Within DFT-r2SCAN, hexagonal Mn3Sn (space group P63/mmc) (at 6 gigapascals) (remark: doubtful) is found to have an orbital moment of the most magnetic element of 0.006 Bohr magnetons.
Within DFT-r2SCAN, orthorhombic MnAl6 (ε_[001] = -0.75%, uniaxial) is found to have a mean density of states in a window of roughly ±0.4 eV centred on EF of 0.314 states/eV per atom, a strain energy of 0.382 meV atom⁻¹ and a uniaxial stress (tension positive) of -1.185 GPa.
tetragonal Au3Pd (space group I4/mmm) was studied in DFT-r2SCAN, where its density equals 17.21 g/cm³, its average nearest-neighbor distance equals 2.858 Å, its lattice constant a equals 4.122 Å, its unit cell dimension c equals 7.923 Å and its ⟨d⟩ from the Pd site to its 12 NNs equals 2.877 Å.
tetragonal Ti5W4Ir (space group P4/mmm) was studied in DFT-r2SCAN (remark: without LO-TO splitting), where its ω_max(Γ) equals 322 cm-1.
Within DFT-PBEsol, tetragonal Ni9ZnBi2 (space group P4/mmm) is found to have a lowest optical-branch frequency at the BZ center (negative for an imaginary mode) of 70.79 cm-1.
tetragonal Ag5Ga4 (space group I4/mmm) was studied in DFT-r2SCAN, where its mean density of states in a window of roughly ±0.2 eV centred on EF equals 0.296 states/eV per atom.
Within DFT-r2SCAN, tetragonal Ge2Sn2STe3 (space group P4/mmm) is found to have an E_f of -0.10 eV per atom.
Within DFT-r2SCAN, orthorhombic Pt3Ni4 (space group Immm) (spin polarisation off) is found to have an atomic volume of 12.6 A^3/atom.
rhombohedral RbK2Cu3As2 (space group R-3m) was studied in DFT-r2SCAN, where its E_f equals -0.40 eV per atom.
Within MACE-MPA-0 (machine-learned potential), tetragonal FeRh4Zn2Sn (space group P4/mmm) is found to have a lowest optical-branch frequency at the BZ center (negative for an imaginary mode) of 93.40 cm-1.
Within MACE-MPA-0 (machine-learned potential), cubic Cd6SnO8 (space group Fm-3m) (at 2 gigapascals) is found to have an atomic volume of 14.1 A^3/atom.
Within WC, orthorhombic MgAsP (space group Pna21) is found to have a calculated lowest direct bandgap of 1.484 eV.
Within DFT-HSE06, orthorhombic MgHg2SeTe2 (space group Immm) is found to have a mean density of states in a window of roughly ±0.2 eV centred on EF of 0.274 states/eV per atom.
Within r2SCAN+D3(BJ), SNF (space group P-421c) (remark: doubtful: two programs disagree under rev-vdW-DF2) is found to have a lattice constant a of 9.029 Å, a unit cell dimension c of 4.132 Å and a distance from N to its farthest first-shell neighbor of 1.647 Å. In experiments on it, a = 9.193, c = 4.299 Å (single crystal, X-ray diffraction).
Within DFT-PBEsol, Cs2N3I (space group P4/mbm) (on the lattice of Cs2N3Br) is found to have a Debye temperature from elastic constants of 173.5 K.
Within HSE06+D3(BJ), monoclinic VTeS (space group P2/m) (FM ordering) is found to have a mean density of states in a window of roughly ±0.4 eV centred on EF of 0.140 states/eV per atom, a spin polarization near the Fermi level of 19.77 % and a highest spin magnetic moment among all atomic sites of 1.719 Bohr magnetons.
h-WO3 (space group P6/mmm) (-1% equibiaxial strain in (11-20)) was studied in DFT (LDA), where its calculated lowest direct bandgap equals 1.233 eV. Experimentally, unstrained WO3 (P21/c) has a smallest direct gap of 3.5 eV (direct optical gap, photoelectrochemical).
Within BLYP+D3(BJ), Al3Ga3S6TeSe2 (space group Cm) (remark: doubtful) is found to have a CBM effective mass of 0.38 mₑ.
Within r2SCAN+D3(BJ), VSb3Te8 (space group R-3m) is found to have a magnetization M of 0.12 μ_B/atom.
Within DFT-HSE06, L12 TiPd3 (space group Pm-3m) (-2% biaxial strain in the (111) plane) is found to have a calculated bandgap of 0.00 eV.
rhombohedral Co2Pt2Rh3 (space group R3m) was studied in MACE-MPA-0 (machine-learned potential), where its arithmetic mean of the Voigt and Reuss shear moduli equals 108.1 GPa, its polycrystalline Young's modulus (Hill) equals 281.8 GPa, its elastic modulus C11 equals 422.0 GPa, its elastic modulus C12 equals 171.6 GPa, its elastic modulus C13 equals 144.3 GPa and its elastic modulus C33 equals 387.6 GPa.
trigonal W2CrSe4Te2 (space group P3m1) (at 4 gigapascals) was studied in DFT (LDA), where its calculated lowest direct bandgap equals 0.721 eV.
monoclinic LiIn2S3I (space group Cm) was studied in PET-OMAD-S (machine-learned potential), where its lowest optical-branch frequency at the BZ center (negative for an imaginary mode) equals 28.45 cm-1.
TaRuAgAl (space group F-43m) was studied in DFT (LDA), where its atomic volume equals 15.2 A^3/atom.